Calculated properties

Ca12Al14O33 (I-4); vdW-DF-cx (remark: without LO-TO splitting); maximum zone-center phonon frequency (no LO-TO splitting) 913 cm-1